According to r²SCAN molecular dynamics, the recoil ejection of Br from the surface of bare p(2×2) buckled-dimer (100) surface of germanium modified by adding 1.6 HBr per square nanometer (kick along the outward normal to the Br atom, which has 1 Br-Ge bond to the surface and is outermost, 1.28 nm² cell at 0 K) (remark: this method missed its lab check on differences between elements' cohesive energies; from the kinematics of one elastic head-on hit from behind, so not a sputtering threshold) has a min. He ion impact energy for threshold recoil of 20.8 eV, a min. Ne ion impact energy for threshold recoil of 5.88 eV, a min. Ar ion impact energy for threshold recoil of 4.26 eV, a min. Kr ion impact energy for threshold recoil of 3.79 eV, a min. Xe ion impact energy for threshold recoil of 4.02 eV and an electron energy at which the maximum energy transfer T_max equals the threshold recoil energy of 123 keV.

According to PBEsol ΔSCF on r²SCAN+rVV10 geometries, a C atom (bonded to 3 H and N; one of 2 alike) of intact adsorbed HNMe2 on HfO2(001) (monoclinic, hydroxylated, bridging OH at 7.6 nm⁻²) (coverage 0.95 per nm²) (remark: its lab check passed, but had no case like this) has a C 1s BE (vs. E_vac of the adsorbate-free surface, one-point calibration to experiment) of 290.53 eV.

According to RPBE, a single adatom of Ti at a step of type A (square microfacet) on Os(0001) (remark: the same calculation in r2SCAN+rVV10 missed its lab check on metal adatoms) has an E_ads at the step foot (vs. free atom, negative = bound) of -6.645 eV.

According to r²SCAN+rVV10//rev-vdW-DF2, the reaction Ni(CH2CHCH2)(Cp)* → Ni(cyclo[CCHCHCHCH])(CH2CHCH2)* + H* on Si-terminated NiSi2(111) precovered with 5.2 CH2CHCH2 per nm² (1.15 nm² cell) (remark: the same calculation in rev-vdW-DF2 missed its lab check on clean surfaces' barriers; the layer has a lower arrangement that the search missed; the saddle has no imaginary mode on a rigid slab; the surface itself rearranges; counts from the reactant's rearranged layer; the search may have missed a lower arrangement of the layer; a lower path may have been missed) has a transition-state energy referenced to the vapour-phase reactant of 2.01 eV.

According to r²SCAN molecular dynamics, one impact of a neutral 25 eV Ar atom on hydroxylated (0001) surface of α-Al2O3, with 15.3 nm⁻² bridging OH (incident along the normal, aimed at a point 0.1 Å from the highest Al atom, on a line that passes 1.63 Å from H 0.8 Å above the top and 1.67 Å from H 0.8 Å above the top, slab at 0 K, depths below the host's highest atom, negative above it) (remark: the total energy wasn't well conserved; one trajectory, not a mean) has a potential energy change at 67.5 fs of 17.07 eV, a potential energy change at 88.5 fs of 10.72 eV, a potential energy change at 103.5 fs of 8.72 eV, a potential energy change at 117 fs of 8.01 eV, a potential energy change at 129 fs of 7.13 eV and a potential energy change at 141 fs of 7.93 eV.

According to TASK on r²SCAN geometries, C-doped GaP (F-43m, 6.25% of P sites substituted, 1.5×10²¹ cm⁻³) (periodic array of neutral dopants, at the undoped r2SCAN lattice, no spin-orbit coupling) (remark: the same calculation in HSE06 missed its lab check) has a calculated Eg(doped) − Eg(undoped), taken between host-like band edges of 0.008 eV.

At the r²SCAN+rVV10 level, SiF4/hydroxylated β-Ga2O3(010) with terminal and bridging OH coverages of 5.8 and 5.8 nm⁻² respectively (coverage 0.73 per nm², intact) (remark: a bond of the surface opens) shows a Q_Bader(adsorbate), net of -0.03 e and a vacuum-level change caused by the adsorbate of 0.26 eV.

At the r²SCAN+rVV10 level, a single Pd atom adsorbed on TiN(111) with a monolayer of NH in the positions the next N layer would occupy (remark: an idealized termination) shows a dTS(ad–N), shortest, lowest-barrier hop of 2.17 Å, a height h at the TS of the most favorable hop, above the top atom of the clean surface of 0.40 Å, a net atomic charge from Bader analysis at the saddle of the easiest hop of 0.11 e and a magnitude of the adatom's Hirshfeld magnetic moment (spin only) at the easiest hop's transition state of 0.00 μB.

According to r²SCAN with HSE06 band edges, hafnium-site erbium in HfO4Zr (space group P21, #4) (an ordered alloy, in the growth that favours it most, with chemical potentials relative to the elements of -8.1 eV for Er and -9.21 eV for Hf) (remark: the guest's 4f shell is frozen; not checked against measurements) has a charge-state +1 formation energy (EF at the VB maximum) of 1.12 eV, a charge-state -1 formation energy (EF at the VB maximum) of 2.50 eV and a formation energy for EF in the middle of the band gap of -0.35 eV.

At the transition-state theory with Eckart tunneling on CCSD(T)//ωB97X-D3(BJ) level, the gas-phase protolysis SiCl3OCH3 + CH3OH → SiCl2(OCH3)2 + HCl (remark: the same calculation in ωB97M-V missed its lab check on rates) shows a log₁₀[k∞(100 °C)/(cm³ molec⁻¹ s⁻¹)] of -24.3, a log₁₀[k∞(200 °C)/(cm³ molec⁻¹ s⁻¹)] of -22.4, a log₁₀[k∞(300 °C)/(cm³ molec⁻¹ s⁻¹)] of -21.1 and a log₁₀[k∞(400 °C)/(cm³ molec⁻¹ s⁻¹)] of -20.1.

At the RPBE ΔSCF on r²SCAN+rVV10 geometries level, an In atom (bonded to 3 Co of the surface) of reacted InCl3 (split into In (on Co) and 3 × Cl (on Co)) on pristine cobalt (0001) substrate (coverage 1.19 per nm²) (remark: not checked against measurements; other products may be lower) shows an EB(In 3d5/2) + Φ(adsorbate-free surface) − EB(In 3d5/2 of In bonded to 3 Cl in gas-phase InCl3) of -4.37 eV.

At the DFT (r2SCAN) level, a Zn atom (bonded to 4 O; 2.16 Å from the defect) at interstitial H (charge -1; as a hydroxyl; nearest metals Zn at 2.2 Å, Zn at 2.4 Å, Zn at 2.4 Å, Zn at 2.4 Å and Zn at 2.7 Å) in amorphous Ga-Zn oxide (Ga:Zn = 1:2) (remark: not checked against measurements; a learned potential made the glass; metals trap two of the electrons, and in HSE06 such forms are almost never as stable as charge +1; includes a lasting rearrangement of the glass; without the cell's charged background, about 0.2 eV higher per unit of positive charge; with the core hole its sign may differ) shows a Zn 1s BE shift (initial state only) vs. mean Zn BE of the defect-free film of -0.13 eV and an initial-state zinc 1s core-electron binding energy minus that of the same atom without the defect of 0.36 eV.

According to LAK on r²SCAN geometries, a Ga atom (bonded to 4 O; 2.60 Å from the defect) at interstitial H (charge -1; as a hydroxyl; nearest metals Ga at 2.6 Å, Ga at 2.6 Å, In at 2.6 Å, Ga at 2.6 Å and In at 2.7 Å) in a-InGaZnO (In:Ga:Zn = 3:2:1) (remark: such values missed their lab check; a learned potential made the glass; it may ionize in a larger cell; metals trap two of the electrons, and in HSE06 such forms are almost never as stable as charge +1) has a quadrupole interaction constant C_Q of the ⁷¹Ga nucleus of 16.6 MHz.

At the LDA + Landauer transport level, the Mn_Ni substitutional defect at the (011) twin boundary of MnP-type NiSi (3.01 solute atoms per nm²) (remark: the same calculation in r2SCAN missed its lab check on pure metals' clean boundaries; the functionals differ widely on the added resistance; what a magnetic solute adds depends strongly on the functional; the functionals differ on the solute's moment; may not be converged; its magnetic state is unsure) shows a specific resistance, ↑ spin channel only of 4.82 fΩ m² and a spin-resolved specific resistance (spin down) of 4.82 fΩ m².

At the PBEsol on HSE06 geometries level, Hf on La's site next to Y on La's site in hexagonal La2O3 (space group P-3m1) (charge 0, spin 1/2, about C1 symmetry, nucleus: La with 7 O at 2.34 to 2.67 Å, 6.59 Å from the atom with the most spin) (remark: the isotropic part lacks core polarization) shows an A_iso(¹³⁹La) of 19.5 MHz and a ¹³⁹La dipolar hyperfine term A_dip (A∥ = A_iso + 2A_dip) of -0.41 MHz.

At the r²SCAN ΔSCF level, zirconium-site silicon adjacent to zirconium-site tantalum in monoclinic O2Zr (charge +1, atom: O with 1 Si at 1.69 Å and 3 Zr at 2.41 to 2.84 Å, 1.7 Å from the defect) (remark: such values missed their lab check) shows an O 1s BE shift referenced to the same crystallographic site in the pristine host of 0.58 eV, an O 1s XPS chemical shift vs. the mean of all oxygen sites in the defect-free crystal of 0.81 eV, an initial-state term of ΔEB(O 1s) (defective minus perfect crystal, same site) of 0.32 eV and a core-hole screening component of the oxygen 1s XPS chemical shift vs. the same crystallographic site in the defect-free crystal of 0.26 eV.

According to DFT (r2SCAN), GaAs (F-43m) with Ti on 3.12% of the Ga sites (6.9×10²⁰ cm⁻³) (periodic array of neutral dopants, at the undoped r2SCAN lattice, site symmetry -42m) (remark: not checked against measurements; another form is close in energy, and other methods may prefer it) has a ⟨dNN⟩ around Ti of 2.505 Å, an off-centre displacement of titanium of 0.00 Å, a magnetic moment per impurity atom of 1 μB, a mean undoped-host bond length at the substitution site of 2.454 Å and a calculated strain-only band gap change ΔEg on doping of -0.034 eV.

According to DFT (r2SCAN), dissolved V in RhAl (space group Pm-3m) (rich limits set by the pure elements or spontaneous vacancies, ignoring other compounds) (remark: this method missed its lab check; this route is in doubt) has an equilibrium activation energy Q for diffusion via Rh vacancies in the Rh-rich limit, measured from its lowest-energy site of 7.40 eV and a Q (V_Rh mechanism, equilibrium, Al-rich, from the most stable site) of 3.55 eV.

According to LAK ΔSCF on r²SCAN geometries, an In atom (with a share of the trapped electrons; neighbours O at 2.08, 2.20, 2.23 and 2.27 Å; nearest metal In at 3.09 Å; 1.98 Å from the defect) at an O vacancy (charge 0; the missing O was bonded to 4 In; nearest metals In at 1.7 Å, In at 2.0 Å, In at 2.3 Å, In at 2.7 Å and In at 3.4 Å) in amorphous-phase In2O3 (remark: not checked against measurements; a learned potential made the glass) has an In 3d chemical shift in binding energy, referenced to the average of all In sites in the defect-free film of -0.14 eV.

At the DFT (r2SCAN) level, a Ga atom (bonded to 5 O; 2.86 Å from the defect) at an O vacancy holding two H (charge 0; as two H on metals; the missing O was bonded to 1 In, 1 Ga and 1 Zn; nearest metals Zn at 2.1 Å, Ga at 2.2 Å, In at 2.6 Å, Ga at 2.8 Å and Zn at 3.1 Å) in a-InGaZnO (In:Ga:Zn = 1:4:1) (remark: not checked against measurements; a learned potential made the glass; with the core hole its sign may differ) shows a Ga 1s BE shift (initial state only) vs. mean Ga BE of the defect-free film of 0.13 eV and an initial-state gallium 1s core-electron binding energy minus that of the same atom without the defect of 0.20 eV.

According to r²SCAN ΔSCF on r²SCAN+rVV10 geometries, an N atom (bonded to 2 C and Hf; N-C 1.45 Å, N-Hf 2.04 Å) of intact adsorbed Hf(NEtMe)4 on pristine copper (111) substrate (coverage 0.67 per nm²) (remark: not checked against measurements) has a core-level N 1s binding-energy shift (relative to N bonded to 2 C and Hf in gaseous Hf(NEtMe)4, after adding the adsorbate-free surface's work function) of -0.01 eV, an initial-state part of the N 1s shift (relative to N bonded to 2 C and Hf in gaseous Hf(NEtMe)4, after adding the adsorbate-free surface's work function) of 1.98 eV and a final-state (screening) part of the N 1s shift (relative to N bonded to 2 C and Hf in gaseous Hf(NEtMe)4, after adding the adsorbate-free surface's work function) of -1.99 eV.

According to DFT (r2SCAN), interstitial In near the interface of amorphous Al2O3 on amorphous InGaZn4O7 (4.5 Å into the amorphous Al2O3 from interface 2, bonded to 6 O at charge +3, bonded to 1 Al + 1 O at charge +1) (remark: one site in one model; the same calculation in HSE06 missed its lab check) has a spacing of the (q/q−1) and (q+1/q) charge transition levels, U_eff = ε(q/q−1) − ε(q+1/q), at q = +2 of -1.00 eV.

At the HSE06 on r²SCAN geometries level, an O atom (bonded to 3 In at 2.07 to 2.11 Å) in a-InGaZnO (In:Ga:Zn = 10:1:1) (defect-free, quenched sample 6) (remark: such values missed their lab check; a learned potential made the glass) shows a ¹⁷O quadrupolar coupling constant C_Q of 3.41 MHz.

At the r²SCAN+rVV10 level, polar orthorhombic (Pca21) HfO2 with Gd on 6.25% of the cation sites and compensating vacancies on 1.56% of the O sites (clamped to the polar phase's (111) plane at 0% biaxial strain, in its own lowest orientation, one quasi-random Hf30Gd2O63 cell) shows a Q_Bader(Gd), mean of 2.20 e, a Q_Bader(Hf), mean of 2.73 e and a Q_Bader(O), mean of -1.37 e.

At the r²SCAN+rVV10 level, the reaction Si-O + HBr → Si-Br + H-O of one molecule with one Si-O bond in amorphous Hf2Si2O5N2 (at the bond with the lowest transition state found) (remark: barely checked against measurements; a learned potential made the glass; probably about 0.2 eV too low, to judge by coupled cluster on molecules; the search is unsure in glasses with a metal; the molecule may have easier ways to react; the attacked bond doesn't fully break; includes the molecule's move from another atom, where it may react more easily) shows a ΔE‡ relative to the molecule's lowest minimum beside the bond of 0.41 eV.

According to HISS + one-dimensional multiphonon theory with HSE06 coupling, gallium-site cadmium adjacent to gallium-site zinc in GaN (net spin 2 μB at charge 0 and 1 μB at charge -1) (remark: from an extrapolated curve; near or past the s-wave limit, so it only shows fast capture; such values missed their lab check badly, and real capture can be far faster) has a σp(T = 300 K) for direct multiphonon capture of a hole at a defect of charge -1 of 2.6e-13 cm².

At the r²SCAN on HSE06 geometries level, aluminum-site zirconium adjacent to an aluminum vacancy in AlN (charge -1, spin 1/2, about C1 symmetry, nucleus: Zr with 5 N at 1.93 to 2.52 Å, part of the defect, 4.27 Å from the atom with the most spin) (remark: the sign means little, as η is near 1) shows a ⁹¹Zr nuclear quadrupole coupling constant (NQCC) of -39.4 MHz.

At the transition-state theory on rev-vdW-DF2//r²SCAN+rVV10 level, the reaction OH* + tBuOH → OtBu* + H2O (surface group's replacement) on (101) face of α-cristobalite (SiO2) bearing 4.9 single silanols (≡Si–OH) per square nanometre (1.63 nm² cell) (remark: not checked against measurements) shows a log10 of the rate constant (s⁻¹) for reaction from the adsorbed state at 100 °C of -5.8, a log10 of the rate constant (s⁻¹) for reaction from the adsorbed state at 200 °C of -1.9, a log10 of the rate constant (s⁻¹) for reaction from the adsorbed state at 300 °C of 0.6 and a log10 of the rate constant (s⁻¹) for reaction from the adsorbed state at 400 °C of 2.4.

At the RPBE ΔSCF on r²SCAN+rVV10 geometries level, a Cl atom (in BCl2; bonded to B, and to 2 W of the surface) of the adsorbed product of the step BCl3 → BCl2* + Cl* on bare W(110) (coverage 0.88 per nm²) (remark: not checked against measurements; the product may have lower forms) shows a Cl 2p3/2 BE shift (after adding the work function of the surface without adsorbates, reference: Cl attached to B in BCl3 vapor) of -2.13 eV.

At the DFT (r2SCAN) level, an O atom (bonded to 3 Ga and 1 Zn; to 3 Ga without the defect; 3.84 Å from the defect) at an O vacancy (charge +2; the missing O was bonded to 2 Ga and 1 Zn; nearest metals Ga at 2.0 Å, Ga at 2.1 Å, Zn at 2.1 Å, Ga at 2.2 Å and Ga at 3.2 Å) in amorphous GaZnO_x (Ga/Zn = 1/1) (remark: not checked against measurements; a learned potential made the glass; includes a lasting rearrangement of the glass; without the cell's charged background, about 0.2 eV higher per unit of positive charge; with the core hole its sign may differ) shows an O 1s BE shift (initial state only) vs. mean O BE of the defect-free film of 0.80 eV and an initial-state oxygen 1s core-electron binding energy minus that of the same atom without the defect of 0.41 eV.

According to ωB97X-V, an intermediate in the gas-phase ligand-exchange reaction NiCl2 + AlI3 → NiClI + AlClI2 (triplet, with both the old and the new bonds) has a Ni–I bond length (additional bond between the reactants) of 2.71 Å, a Mayer bond order of the additional Ni–I bond between the two reactants of 0.55, a Hirshfeld charge of the first reactant fragment of -0.13 e and a total spin population on the atoms of the first reactant of 1.83.

At the harmonic transition-state theory on RPBE//rev-vdW-DF2 level, the reaction MoCp2Cl2* → Mo(cyclo[CCHCHCHCH])CpCl2* + H* on Mo(110) precovered with 11.4 O per nm² (1.75 nm² cell) (remark: the layer has a lower arrangement that the search missed; the layer rearranges into a higher form than its reference, and a lower one may exist; may be too fast, as any rise to the separated fragments isn't counted) shows a 200 °C forward rate constant, log10(k/s⁻¹) of -6.1, a 300 °C forward rate constant, log10(k/s⁻¹) of -2.9 and a 400 °C forward rate constant, log10(k/s⁻¹) of -0.6.